Simulation summary

ZrHfH4S4 [C2/m, monoclinic] by HSE06+D3(BJ) (remark: doubtful: it includes the strain energy of another functional's geometry) -> excess enthalpy over a mechanical mixture of C2/m HfH2S2 and C2/m ZrH2S2 0.590 meV/atom